Computed values

chlorine-doped 2H-WSe₂ (P63/mmc) at a doping level of 3.2×10²⁰ atoms/cm³ (1% Se-site substitution), bulk layered structure, periodically repeated neutral impurities, r2SCAN+rVV10 lattice of the pure host, spin-orbit coupling not included by r2SCAN on r2SCAN+rVV10 geometries (remark: the same calculation in HSE06 missed its lab check) => m*e,opt 0.644 m_e, bare plasma frequency ωp 0.831 eV